Computed values

Calculations on tetragonal ZrTiZn2Cu2In2 in P-4m2 with DFT (r2SCAN) yield a density of electronic states g(E) within roughly 0.2 eV on either side of the Fermi level of 0.460 states/eV per atom.